Computed values

Task: estimate the RPA@PBEsol//r²SCAN+rVV10 result for SiMe3Cl adsorbed on bare monoclinic ZrO2(-111) (coverage 0.75 per nm², intact) (remark: not checked against measurements; at best metastable, as a reacted form is lower in r2SCAN+rVV10).
Answer: ΔE<sub>ads</sub> (negative means binding) -0.65 eV

Task: estimate the LAK on r²SCAN geometries result for an O atom (bonded to 2 In and 1 Ga; 3.91 Å from the defect) at interstitial H (charge -1; as H on metal; nearest metals In at 1.9 Å, In at 2.1 Å, Ga at 3.1 Å, Ga at 3.1 Å and Zn at 3.4 Å) in a-InGaZnO<sub>4</sub> at a low density of 5.24 g/cm³ (remark: such values missed their lab check; a learned potential made the glass; usually not the lowest form at this charge).
Answer: C_Q(¹⁷O) 5.32 MHz

Q: What does DFT-HSE06 give for a C dangling bond (backed by three Si) near the interface of SiO2 on the polar faces of 4H-SiC (model 4) (0.8 Å into the 4H-SiC from interface 2, the C face, (000-1), of 4H-SiC against SiO2, total charge 0, reaction: C• + H2 → C-H + H) (remark: one path at one site in one model; this method missed its lab check)?
A: The E<sub>a</sub> (forward) is 0.57 eV, the reverse energy barrier is 0.59 eV and the reaction energy, ΔE is -0.02 eV.

Task: estimate the harmonic transition-state theory on r²SCAN+rVV10//rev-vdW-DF2 result for the dissociation of SiI<sub>2</sub>N(C(CH<sub>3</sub>)(NCH<sub>3</sub>))(CH<sub>3</sub>)* into SiIN(C(CH<sub>3</sub>)(NCH<sub>3</sub>))(CH<sub>3</sub>)* and I* on Co/Si-terminated CoSi(100) (remark: the same calculation in rev-vdW-DF2 missed its lab check on barriers; the saddle has no imaginary mode on a rigid slab; the slab's lower magnetic state isn't used).
Answer: log10(k<sub>1</sub>/s⁻¹), forward step, T = 200 °C 10.9, log10(k<sub>1</sub>/s⁻¹), forward step, T = 300 °C 11.3 and log10(k<sub>1</sub>/s⁻¹), forward step, T = 400 °C 11.6

Task: estimate the HSE06-D3(BJ)//r²SCAN+rVV10 result for the etch step (*O)SiF3 + HF(g) → *OH + SiF4(g) (HF breaking the last Si-O back bond, with a neighbouring group of the surface as the proton's relay; once the site has reacted with 2 HF) on amorphous SiO2 with 1.4 free OH per nm² (at the Si that starts bonded to F at 1.56, F at 1.57, F at 1.58 and O at 1.59 Å, whose 1.59 Å bond breaks, 1.45 nm² cell) (remark: one patch of a glass that a learned potential made; one site of one small amorphous model; the surface is metastable, as it has a lower form).
Answer: theoretical band gap of the thin slab before the reaction step, including surface states 7.06 eV, pre-reaction highest occupied energy level of the slab with respect to vacuum -9.25 eV, position of the slab's lowest empty level prior to reaction, with the vacuum level set to zero -2.19 eV, theoretical E<sub>g</sub> (thin slab with surface states, after the step, any gaseous product desorbed) 6.98 eV, position of the slab's highest occupied electronic level after the step and loss of any gaseous product (vacuum level set to zero) -8.57 eV and bottom of the slab's unoccupied states relative to vacuum at the end of the step, with any evolved gas removed -1.58 eV

Task: estimate the r²SCAN+rVV10 result for wurtzite AlN with 4.17% Ca and 2.08% V on the cation sublattice (stress-free, one quasi-random Al45Ca2VN48 cell, single domain) (remark: not checked against measurements).
Answer: elastic tensor component C<sub>11</sub> 374 GPa, elastic tensor component C<sub>12</sub> 138 GPa, elastic tensor component C<sub>13</sub> 112 GPa, elastic tensor component C<sub>33</sub> 344 GPa and elastic tensor component C<sub>44</sub> 112 GPa

Task: estimate the HSEsol result for Zn on Ge's site in rutile GeO2 (P42/mnm) (in its lowest form at each charge) (remark: not checked against measurements).
Answer: relaxation volume in charge state -2 with the Fermi level at the valence band maximum 7.6 Å3, ΔV<sub>rel</sub> (q = -2, E<sub>F</sub> = E<sub>C</sub>) -9.1 Å3, linear strain dependence of the formation energy under in-plane biaxial tension on (001), defect charge -2, Fermi level pinned at the valence band edge -159 meV/% and strain derivative of the defect formation energy under uniaxial tension along [100], charge state -2, Fermi level at the VBM -41 meV/%

Q: What does r²SCAN-D4//ωB97X-D3(BJ) give for the gas-phase dissociative electron attachment e⁻ + TiCl3(NC4H8) → TiCl3⁻ + NC4H8 (ligand: pyrrolidino) (remark: not checked against measurements)?
A: The minimum energy thermochemically required for the reaction at 0 K is 1.34 eV.

Q: What does r²SCAN-D4//ωB97X-D3(BJ) give for the gas-phase dissociative electron attachment e⁻ + AsCl2(NHMe) → AsCl2⁻ + NHMe (remark: not checked against measurements; a ground state's spin is unsure)?
A: The minimum energy thermochemically required for the reaction at 0 K is 0.96 eV.

Q: What does r²SCAN+rVV10 give for tetragonal (P42/nmc) Hf0.5Zr0.5O2 with Cd on 6.25% of the cation sites and compensating vacancies on 3.12% of the O sites (stress-free, one quasi-random Hf15Zr15Cd2O62 cell) (remark: the tetragonal cell is distorted, and is tetragonal only on average)?
A: The average QTAIM atomic charge of Cd is 1.36 e, the average QTAIM atomic charge of Hf is 2.73 e, the average QTAIM atomic charge of Zr is 2.69 e and the average QTAIM atomic charge of O is -1.35 e.

Task: estimate the PBEsol + spin-orbit coupling + Boltzmann transport result for Ti-adsorbed bcc W(100), 1 Ti atom per simulation cell (161 Å² surface cell) (remark: the same calculation in r2SCAN missed its lab check; the bare face reconstructs in this cell).
Answer: complement of the specularity parameter, 1 - p (0 for specular scattering) 0.603, excess resistivity × film thickness per surface, thick-film limit 12.18 μΩ cm nm, defect cross-section for diffuse scattering 28.8 Å² and rise in ρd above the clean-surface value, normalised to one defect per nm² 5.82 μΩ cm nm

Q: What does r²SCAN+rVV10 give for zinc blende AlN doped with Si on 12.5% of cation sites, charge-compensated by cation vacancies on 4.17% of cation sites (stress-free, one quasi-random Al40Si6N48 cell)?
A: The unit-cell volume per cation site is 20.45 Å3.

Q: What does RPBE//PBE0-D3(BJ) give for the gas-phase reaction Al(CH3CH(CH2)CH3)3 → Al(CH3CH(CH2)CH3)2(CH3CHCH2) + CH3 (remark: not checked against measurements)?
A: The reaction enthalpy at 298 K is 269.2 kJ mol⁻¹.

Task: estimate the DFT-r2SCAN result for a substitutional Y dopant (YGe) in α-Ge (at the measured lattice, charge +1).
Answer: average Bader charge of 3 Ge atoms 2.5 Å from the defect center -0.31 e, Q_Ge (Bader, single atom at r = 2.8 Å from the defect centre) 0.02 e, average Bader charge of 3 Ge atoms 3.4 Å from the defect center -0.19 e, average Bader charge of 3 Ge atoms 4.0 Å from the defect center -0.08 e, average Bader charge of 2 Ge atoms 4.2 Å from the defect center 0.00 e and average Bader charge of 3 Ge atoms 4.5 Å from the defect center 0.00 e

Q: What does LAK on r²SCAN geometries give for an O atom (neighbours Ga at 1.82 Å (which has 3 O), Zn at 1.88 Å (4 O), Zn at 1.94 Å (4 O); 2.67 Å from the defect) at an O vacancy (charge +1; the missing O was bonded to 3 Ga; nearest metals Ga at 1.8 Å, Ga at 2.0 Å, Ga at 2.2 Å, Zn at 2.9 Å and Ga at 2.9 Å) in amorphous oxide with a metal composition of In:Ga:Zn = 1:4:1 (remark: a learned potential made the glass; it may ionize in a larger cell; this form is never the stable one in HSE06)?
A: The spin-up minus spin-down s-electron count in the atomic PAW sphere is 0.007 electrons and the p-electron spin moment of the atom within its PAW sphere is 0.079 electrons.

Task: estimate the rev-vdW-DF2//r²SCAN+rVV10 result for SiH<sub>3</sub>(NiPr<sub>2</sub>) adsorption on NH<sub>2</sub>- and H-covered Si(100)-2×1, one NH<sub>2</sub> and one H per dimer, all NH<sub>2</sub> on the same side of the row (coverage 0.85 per nm², intact) (remark: not checked against measurements).
Answer: ΔE<sub>ads</sub> (negative means binding) -0.47 eV

Q: What does r²SCAN+rVV10 give for HfI4 adsorbed on Mo(110), with half a layer of O in threefold hollows (2×1) (coverage 0.89 per nm², intact)?
A: The closest bonding distance of adsorbate I to surface Mo is 2.88 Å, the closest bonding distance of adsorbate Hf to surface O is 2.01 Å and the largest Hf-I bond length change, adsorbed minus free molecule is 0.360 Å.

Q: What does DFT-r2SCAN give for w-GaN:In with In at 16.7% of cation sites (stress-free, one quasi-random Ga40In8N48 cell) (remark: not checked against measurements)?
A: The electromechanical coupling coefficient k_t² is 1.9 %.

Q: What does r²SCAN+rVV10//rev-vdW-DF2 give for the reaction Ir(CH2CHCHCH2)(Cp)* + O* → Ir(Cp)* + CH2CHCHCH2O* on Ir(211) (remark: the same calculation in rev-vdW-DF2 missed its lab check; the barrier may be far too high, as the path may not begin at the reactant's lowest pose; only an estimate, as no saddle converged)?
A: The E<sub>a</sub> relative to separately adsorbed reactants is 2.41 eV.

Task: estimate the ωB97M-V//ωB97X-D3(BJ) result for the gas-phase dissociation CoCp(N2)⁺ → Co(N2) + Cp⁺ (remark: not checked against measurements; a ground state's spin is unsure; spin-contaminated).
Answer: dissociation energy at 0 K 5.23 eV

Task: estimate the HISS result for hydrogen interstitial (H_i) in a-In-Ga-Zn-O with In:Ga:Zn = 3:1:2 (168-atom sample no. 4) (remark: a learned potential made the glass; not checked against measurements).
Answer: conduction band minimum minus the (+1/-1) transition level from the lowest formation energy over sites in each charge state (only the hydride included for -1) -0.70 eV and CTL (+1/-1) depth from the CBM, most stable site at each charge -0.37 eV

Q: What does DFT-r2SCAN give for InGaZnO4 (R3m) with Hf on 25% of the Ga sites (3.1×10²¹ cm⁻³) (crystal with Ga and Zn in separate layers, periodic array of neutral dopants, at the undoped r2SCAN lattice, no spin-orbit coupling) (remark: not checked against measurements)?
A: The ratio of doped to pristine band group velocity at the Fermi level, with supercell folding corrected for is 1.03, the retained spectral weight (unfolded band, Fermi surface) is 93 %, the proportion of the band's wavefunction weight on Hf sites at E = E<sub>F</sub> is 1.9 % and the fraction of the band on the replaced host atom prior to doping, at the Fermi surface is 4.3 %.

Task: estimate the DFT-r2SCAN result for the 21 O atoms (those within 4 Å of the defect) at an O vacancy holding one H (charge -1; as H on metal; the missing O was bonded to 4 Zn; nearest metals Zn at 1.6 Å, Zn at 1.8 Å, Zn at 1.9 Å, Zn at 2.1 Å and Zn at 2.9 Å) in a-Ga-Zn-O (cation ratio Ga:Zn = 1:2) (remark: not checked against measurements; a learned potential made the glass; it may ionize in a larger cell; metals trap two of the electrons, and in HSE06 such forms are almost never as stable as charge +1; without the cell's charged background, about 0.2 eV higher per unit of positive charge).
Answer: initial-state ⟨E<sub>B</sub>(defect) − E<sub>B</sub>(no defect)⟩ for the O 1s level of the same atoms -0.14 eV

Task: estimate the LAK on r²SCAN geometries result for an O atom (bonded to 2 In and 2 Zn; 2.97 Å from the defect) at interstitial H (charge +1; as a hydroxyl; nearest metals Zn at 2.4 Å, Zn at 2.5 Å, Zn at 2.6 Å, In at 2.8 Å and In at 3.6 Å) in amorphous In-Ga-Zn oxide (In:Ga:Zn = 4:2:3) (remark: such values missed their lab check; a learned potential made the glass; includes a lasting rearrangement of the glass; the sign means little, as η is near 1).
Answer: C_Q(¹⁷O) 2.16 MHz